Al5 Y3 (space group Cmcm, no. 63) | r2SCAN meta-GGA | compression modulus: 71 GPa